Computed values

formula & symmetry & case & theory & remark & result \\
\hline
amorphous In-Ga-Zn oxide (In:Ga:Zn = 2:3:1) & - & O atom (bonded to 2 In and 1 Ga; 1.96 Å from the defect) at interstitial H (charge +1; as a hydroxyl; nearest metals Ga at 2.4 Å, Ga at 2.5 Å, In at 2.7 Å, Ga at 2.9 Å and Ga at 3.0 Å) & DFT (r2SCAN) & not checked against measurements; a learned potential made the glass; without the cell's charged background, about 0.2 eV higher per unit of positive charge; with the core hole its sign may differ & O 1s binding energy shift without final-state effects, relative to the O average in the defect-free film 0.33 eV; change in the atom's initial-state O 1s binding energy on introducing the defect 0.30 eV \\
IGZO & No. 10 & Tc replacing Ga, Ga and Zn ordered in rows, charge 0, spin 2, about Cs symmetry, nucleus: In with 6 O at 2.14 to 2.22 Å, 3.64 Å from the atom with the most spin, mean of 2 alike & DD-PBE0 on HSE06 geometries & - & indium-115 quadrupole coupling constant eQV_zz/h 157 MHz; integrated spin magnetization in the atom's Voronoi volume 0.005 electrons \\
Ge & Fd-3m & interstitial O at the perfect screw dislocation, Burgers vector 1/2⟨110⟩, line along ⟨110⟩, core structure: glide set, reconstructed with a double period, one defect per 16.1 Å of line & DFT (r2SCAN) & - & nearest-neighbour distance of O in the bulk, charge state 0 1.77 Å; Löwdin atomic charge on O in the bulk (q = 0) -0.75 e; relaxation volume Ω_rel in the bulk for charge state 0 13.6 Å³ \\
the gas-phase ion-pair formation e⁻ + Si(iBu)Cl3 → SiCl3⁻ + iBu⁺ (rearranged) + e⁻ & - & - & CCSD(T)//ωB97X-D3(BJ) & not checked against measurements & reaction threshold energy from thermochemistry at 0 K 7.61 eV \\
α-quartz SiO2(10-10) with 7.6 vicinal silanols per nm² & - & O atom (bonded to O and Si of the surface) of reacted atomic O (turned into HO2 (with OH from the slab, on Si)), coverage 0.76 per nm² & HSE06 ΔSCF on r²SCAN+rVV10 geometries & its lab check passed, but had no case like this; other products may be lower; less sure, as electrons probably drifted into a level that the hole pulls down & EB(O 1s) (adsorbate-free surface E_vac = 0, calibrated to one experimental line) 539.43 eV; XPS chemical shift of O 1s from the substrate component 1.34 eV \\
CH3NC(CH3)NCH2(ads) → CH3CNCH3(ads) + CH2N(ads) on Ni2Al3(10-11) with Al termination & - & - & r²SCAN+rVV10//rev-vdW-DF2 & not checked against measurements & reaction energy E_rxn, non-interacting separate adsorbates -0.41 eV \\
rs-Al0.75Sc0.25N with 4.17 cation% Ca and 4.17 cation% Si & - & stress-free, one quasi-random Al32Sc12Si2Ca2N48 cell & DFT (LDA) & not checked against measurements & a-axis lattice parameter 4.164 Å \\
Hf-doped cubic SrTiO3 (Pm-3m) with 3.7% of the Ti sites substituted (6.2×10²⁰ cm⁻³) & - & periodic array of neutral dopants, at the undoped r2SCAN lattice, no spin-orbit coupling & TASK on r²SCAN geometries & not checked against measurements; forms that distort the whole host were lower & host-band free-carrier count per dopant 0.00 \\
reaction of Si(NHSiH3)(OH)2-NHSiH3 (Si3N4 cluster model) with two HF in water to break the Si–N bond & - & 3 further explicit waters, etchant at 1 mol/L, its parts already together, associative path & ωB97M-V/C-PCM//B3LYP-D4 & this method missed its lab check & Gibbs free energy of the reactant complex relative to the separated reactants at 25 °C 21.5 kJ/mol; free energy of the Si–F bond-forming transition state TS1 relative to the isolated reactants at 25 °C 43.8 kJ/mol; ΔG(INT1, adduct) at 25 °C relative to separated reactants 0.0 kJ/mol; free energy of intermediate 2 (an adduct) with respect to the isolated reactants at 25 °C -4.1 kJ/mol; ΔG‡(TS2) with respect to the separated reactants for Si–N bond scission at 25 °C -0.5 kJ/mol; Gibbs energy ΔG of the post-reactive complex relative to the reactants at infinite separation (25 °C) -38.9 kJ/mol \\
supported Ag_3 cluster on a single layer of MoSe2 & - & lowest form found, unreacted with the surface & rev-vdW-DF2 & the same calculation in r2SCAN+rVV10 missed its lab check; the program warned about an electronic state & energy released per atom when isolated adatoms aggregate into the cluster (positive if exothermic) 0.67 eV; energy cost of splitting off one atom as an isolated adatom 0.94 eV; energy per atom relative to the bulk metal 1.40 eV; energy released per atom on forming the adsorbed cluster from free gas-phase atoms (positive if exothermic) 1.36 eV \\
bare GaN(10-10) & - & ordered monolayer of the carboxylic acid C19H38O2 (R-COOH → RCOO* + H*, R = octadecyl, H* on a surface anion), 3.04 molecules per nm², 1 per cell & rev-vdW-DF2 & this kind of calculation missed its lab check & coating thickness t (highest atom of the surface before coating to highest atom of the monolayer, H ignored) 14.7 Å \\
interstitial B near the interface of amorphous Al2O3 on amorphous InGa3Zn2O8 & - & 1.4 Å into the amorphous InGa3Zn2O8 from interface 2, bonded to 4 O at charge +3, bonded to 1 Ga + 2 O at charge +1 & HISS & one site in one model; a metastable level in HSE06; includes a wider rearrangement of the stack; the defect moves or rebonds away from this site; the same calculation in HSE06 missed its lab check & ε(+2/+1) − E_VBM, a-InGa3Zn2O8 1.95 eV \\
antiparallel bilayer of H-WTe2 on GaS in AbbA BaB stacking & - & sites lettered from the bottom, anions in capitals, strained to a common lattice & rev-vdW-DF2 with spin-orbit coupling & not checked against measurements & K-point valence band edge referenced to the upper vacuum level -4.690 eV; layer 1 contribution to the VBM (layers counted from the bottom) 1 %; layer 2 contribution to the VBM (layers counted from the bottom) 99 %; energy of the conduction band bottom at K with the top-side vacuum level set to zero -3.973 eV; wavefunction weight on layer 1 from the bottom at the conduction band edge Ec 2 %; wavefunction weight on layer 2 from the bottom at the conduction band edge Ec 98 % \\
loss of one H atom from adsorbed HCOOH to the Rh(211) surface, leaving COOH* and H*, at a chlorine precoverage of 5.6 atoms per nm² & - & 1.07 nm² cell & optB88-vdW//rev-vdW-DF2 & the same calculation in rev-vdW-DF2 missed its lab check on clean surfaces' barriers; the barrier may be too high, as the path starts above the reactants' lowest state & energy barrier for the surface reaction from the adsorbed initial state 0.69 eV; transition-state destabilization relative to the clean surface, both energies referenced to the gas (positive = less stable) 0.84 eV \\
Ti-alloyed polar Pca2₁ ZrO2 with Ti on 12.5% of cation sites & - & (001) film at -2% biaxial strain, one quasi-random Zr28Ti4O64 cell, uniform polarization reversal with oxygen crossing the cation planes, through Pbcm & DFT (r2SCAN) & the same calculation in r2SCAN+rVV10 missed its lab check; real films switch at far lower fields & Ec,int from the path's maximum slope, forward direction 11.2 MV/cm; intrinsic switching field from the maximum slope of the energy path, backward 11.1 MV/cm \\
initially bare monoclinic ZrO2(-111), then modified (O replaced by 2 F: 0.8 per nm²) & - & recoil ejection of F from the surface, kick along the outward normal to the F atom, which has 2 F-Zr bonds to the surface and lies 0.18 Å below the highest atom, 1.33 nm² cell at 0 K & r²SCAN molecular dynamics & not checked against measurements; the fragment may still share charge with the slab where its flight was stopped; from the kinematics of one elastic head-on hit from behind, so not a sputtering threshold & minimum He ion energy needed to transfer the threshold recoil energy 14.2 eV; minimum Ne ion energy needed to transfer the threshold recoil energy 8.16 eV; minimum Ar ion energy needed to transfer the threshold recoil energy 9.33 eV; minimum Kr ion energy needed to transfer the threshold recoil energy 13.5 eV; minimum Xe ion energy needed to transfer the threshold recoil energy 18.5 eV; electron energy Ee required to produce the threshold recoil in a head-on elastic collision 66.3 keV \\